Simulation summary

## silicon-rich a-SiN:H ([H] = 13 at.%, cell composition Si₅₂N₅₆H₁₆), one NH3 molecule, solute at rest in its lowest-energy site in one amorphous cell, centred 1.14 Å from the nearest atom of the solute-free host, minimum solute–host separation r(H–N) = 1.72 Å
r2SCAN+rVV10 results
remark: the glass is a bond-switching model; bonds of the glass change; for the intact gas, which may also react with the glass
overall charge on the molecule by Bader partitioning: -0.07 e
longest molecular bond length: 1.077 Å
greatest distance moved by any atom of the glass: 1.38 Å
distortion energy of the glass matrix: 3.41 eV
residual strain energy E_strain after removing the gas: 0.76 eV

## hexagonal La₂O₃ in P3̄m1, trigonal, point defect Mn_La, charge +2, spin 1, about C3v symmetry, nucleus: Mn with 4 O at 1.68 to 1.73 Å, part of the defect and with the most spin
r2SCAN on HSE06 geometries results
N↑ − N↓ in the atom's Voronoi cell: 1.719 electrons

## the reaction HCHO* → HCO* + H* on Mo(110) precovered with 1.7 PhEt per nm², 1.75 nm² cell, PhEt: ethylbenzene
optB88-vdW//rev-vdW-DF2 results
remark: the same calculation in rev-vdW-DF2 missed its lab check on clean surfaces' barriers; the search may have missed a lower arrangement of the layer
E_TS − E_IS, with the adsorbed reactant as initial state: 0.41 eV
reverse activation barrier from the separately adsorbed products: 0.89 eV

## a-InZnO (In:Zn = 2:1), H atom (neighbours In at 1.79 Å (which has 4 O), Zn at 1.81 Å (4 O); nearest O at 2.48 and 2.73 Å) at an O vacancy holding one H (charge +1; as H on metal; the missing O was bonded to 2 In and 1 Zn; nearest metals Zn at 1.8 Å, In at 2.1 Å, In at 2.6 Å, In at 3.7 Å and Zn at 3.8 Å)
DFT (r2SCAN) results
remark: such values missed their lab check, which had only other elements; a learned potential made the glass; includes a lasting rearrangement of the glass
C_Q(²H): 0.061 MHz
asymmetry parameter of the nuclear quadrupole interaction: 0.34

## amorphous As2Se3, one H2O molecule, at one cell's bottleneck, centred 1.99 Å from the nearest atom of the undisturbed glass, closest contact H to Se 2.32 Å
r2SCAN+rVV10 results
remark: a learned potential made the glass; one of the path's saddles is unconfirmed, so the barrier may be too low; a lower path may be missing
length of the jump through the saddle point: 4.2 Å
largest net host-atom displacement for the hop across the barrier: 1.1 Å
single-jump E_a from the less stable side (coarser settings): 0.24 eV
E_TS − E(deeper site) for that single hop at coarser settings: 0.52 eV

## a-InGaZnO₄ (6.9 OH/nm²), band of the Si-H stretch of SiH2 bonded to two O (2 modes per cell) at the reacting site after the step O-SiH2(NHtBu)* + H2O → O-SiH2(OH)* + tBuNH2 (earlier: SiH2(NHtBu)2 binds at O-H and loses NHtBu as tBuNH2), cell area 1.2 nm²
DFT (PBEsol) results
remark: one small patch, and a learned potential made the glass; the product may have lower forms
mean bond distance of the stretching bonds: 1.495 Å

## a-GaZnO (Ga:Zn = 1:2), 21 O atoms (those within 4 Å of the defect) at an O vacancy with one H 3.9 Å away (charge -1; as H on metal; the missing O was bonded to 4 Zn; the metals nearest to the vacant site are Zn at 1.6 Å, Zn at 1.8 Å, Zn at 1.9 Å, Zn at 2.1 Å and Zn at 2.9 Å)
DFT (r2SCAN) results
remark: not checked against measurements; a learned potential made the glass; it may ionize in a larger cell; metals trap two of the electrons, and in HSE06 such forms are almost never as stable as charge +1; without the cell's charged background, about 0.2 eV higher per unit of positive charge
initial-state contribution to the mean oxygen 1s binding-energy shift from the same atoms in the absence of the defect: -0.14 eV

## anatase (TiO₂), Hᵢ–Mg_Ti center, charge 0, spin 1/2, about Cs symmetry, nucleus: O with 3 Ti at 1.93 to 1.99 Å, 2.71 Å from the atom with the most spin, mean of 2 alike
hybrid DFT (HSE06) results
remark: this charge is never the stable one
isotropic ¹⁷O HFCC: -9.11 MHz
¹⁷O anisotropic hfi parameter (A∥ − a)/2: -6.27 MHz
¹⁷O C_Q: -1.21 MHz
nuclear quadrupole coupling asymmetry η: 0.73
N↑ − N↓ in the atom's Voronoi cell: 0.035 electrons
s-orbital spin population in the atom's PAW sphere: 0.001 electrons

## the reaction AlCl* → Al* + Cl* on Al-terminated NiAl(100)
rev-vdW-DF2 results
remark: this method missed its lab check
E_TS − E_IS, with the adsorbed reactant as initial state: 0.47 eV
saddle-point energy with respect to the gaseous reactant: -2.17 eV

## rutile GeO₂ in P4₂/mnm, tetragonal, point defect Cd_Ge, charge 0, spin 1, about D2h symmetry, nucleus: Ge with 6 O at 1.87 to 1.89 Å, 3.46 Å from the atom with the most spin, mean of 4 alike
hybrid DFT (HSE06) results
⁷³Ge quadrupolar coupling constant: 14.0 MHz
nuclear quadrupole coupling asymmetry η: 0.05
N↑ − N↓ in the atom's Voronoi cell: -0.002 electrons
s-orbital spin population in the atom's PAW sphere: -0.002 electrons
N_p↑ − N_p↓ in the atom's PAW sphere: -0.002 electrons
d-orbital spin population in the atom's PAW sphere: 0.001 electrons

## Ti₅Si₃ in P6₃/mcm, hexagonal, Rh diffusing by the vacancy mechanism, replacing titanium, with a titanium-site vacancy as its partner
DFT (r2SCAN) results
remark: not checked against measurements; activation energies built on it missed their lab check
diffusion barrier along [001]: 2.82 eV
upper bound on the barrier to 3D long-range migration, E_m: 3.48 eV
highest saddle-point energy for solute jumps, relative to the most stable solute–vacancy pair: 2.82 eV

## silicon (100) surface in the 2×1 reconstruction with one fluorine atom bonded to each dimer atom, surface F atom (bonded to Ta of the adsorbate; 0.9 Å above the adsorbate-free surface's top heavy atom) beside reacted Ta(NMe2)5 (split into C8H24FN4Ta (with F from the slab, with no bond to the surface) and C2H6N (on Si)), 0.85 nm⁻² coverage
r2SCAN on r2SCAN+rVV10 geometries results
remark: other products may be lower
Bader effective charge of fluorine in the ground state: -0.72 e
final-state Bader charge of F, including the core-hole charge: 0.00 e

## a-InZnO (In:Zn = 5:1), O atom (bonded to 3 In; 3.42 Å from the defect) at an O vacancy holding two H (charge 0; as two H on metals; the missing O was bonded to 3 In; nearest metals In at 1.8 Å, In at 2.2 Å, In at 2.3 Å, In at 3.1 Å and In at 3.3 Å)
LAK on r2SCAN geometries results
remark: such values missed their lab check; a learned potential made the glass; includes a lasting rearrangement of the glass
¹⁷O quadrupole coupling constant (C_Q): 4.58 MHz

## ZnTe in F-43m, Co on Zn's site, net spin 3 μB at charge 0 and 2 μB at charge -1
HISS results
remark: from an extrapolated curve; such barriers missed their lab check, and real ones can be far lower
classical barrier for electron capture at charge state 0 (configuration-coordinate diagram): 0.90 eV

## bilayer of a-Al₂O₃ on top of a-InGaZnO₄, O atom (bonded to 1 Al at 1.77 Å and 2 In at 2.02 to 2.15 Å; 3.1 Å from the defect's centre; 2.0 Å into the amorphous InGaZnO4 from the interface) at an O vacancy with added S (charge 0; 1.6 Å into the amorphous InGaZnO4 from the interface) in a stack
PBEsol ΔSCF on HSE06 geometries results
remark: atoms' shifts narrowly missed their lab check; one small model of the interface
O 1s binding energy shift relative to the average inside the defect-free amorphous InGaZnO₄: -0.75 eV
O 1s initial-state shift with respect to the average binding energy in the interior of the amorphous InGaZnO₄ without the defect: -1.24 eV
final-state shift ΔE_FS(O 1s) vs. the mean line inside a-InGaZnO₄ without the defect: 0.49 eV

## clean Cu(110) + 1.4 Br/nm², recoil ejection of Br from the surface, topmost Br, bonded to 2 Cu atoms of the slab, initial velocity along the outward normal, 0.72 nm² supercell, T = 0 K
r2SCAN+rVV10 on r2SCAN geometries results
remark: the same calculation in r2SCAN missed its lab check on differences between elements' cohesive energies
neutral Br removal energy at frozen geometry: 3.60 eV